At the r²SCAN level, Ru substituting for Si at the (011) twin boundary in C54 TiSi2 (3.53 solute atoms per nm², with a the shortest axis and c the longest) shows a closest Ru-Si approach of 2.40 Å, a closest Ru-Ti approach of 2.54 Å, a Bader partial charge on the Ru solute of -1.01 e and a normal expansion relative to the clean grain boundary of 0.04 Å.
According to r²SCAN, Ru substituting for Co at the Σ11 (113)[1-10] symmetric tilt grain boundary in fluorite CoSi2 (1.07 solute atoms per nm²) has a closest Ru-Si approach of 2.44 Å, a closest Ru-Co approach of 2.78 Å and a normal expansion relative to the clean grain boundary of 0.04 Å.